DFT results

formula  system  functional  remark  d_min(O_molecule–F_inhibitor) [angstrom]  Ru height of the precursor above the pristine layer's top heavy atom [angstrom]  Bader charge of the adsorbate [e]
clean TiN(100) surface  tricarbonyl(trimethylenemethane)ruthenium adsorbed on a full inhibitor layer of CF3C2H4SH (bound by CF3C2H4SH → C3H4SF3* + ½ H2; 5.6 per nm²), less one molecule per cell,, 1.78 nm² cell  r2SCAN+rVV10  its electronic state is in doubt  2.79  1.6  0.03